AlBP2 (space group Pmn21, orthorhombic); r2SCAN; d_max from P to its first coordination shell 2.083 Å